[HSE06 on r2SCAN geometries] amorphous InGaZnO4 quenched at 270 K/ps, O atom (neighbours Ga at 1.86 Å (which has 5 O), Zn at 1.94 Å (4 O), In at 2.13 Å (5 O); 2.62 Å from the defect) at an O vacancy (charge 0; the missing O was bonded to 2 Ga and 1 Zn; nearest metals Zn at 1.6 Å, Ga at 1.8 Å, Ga at 1.8 Å, Zn at 3.2 Å and In at 3.4 Å) (remark: such values missed their lab check; a learned potential made the glass): quadrupole coupling C_Q of ¹⁷O = -3.69 MHz, field-gradient asymmetry η = 0.82